First-principles data

When 2H-copper scandium oxide (space group P6<sub>3</sub>/mmc) is calculated with PBEsol (remark: doubtful), the hole conductivity effective mass (directional harmonic mean) is 1.902 m_e.
We ran PBE on ordered Rb<sub>0.5</sub>Li<sub>0.5</sub>Se (space group P6<sub>3</sub>/mmc) and found that its hole conductivity effective mass (directional harmonic mean) is 0.921 m_e.
We ran RPBE on GaSbSe3 (space group Cc) and found that its hole conductivity effective mass (directional harmonic mean) is 1.226 m_e.
We ran MS2 on GaInAlP<sub>2</sub>As (space group Pmm2) (m/n superlattice, m = 1, n = 1) and found that its hole conductivity effective mass (directional harmonic mean) is 0.254 m_e.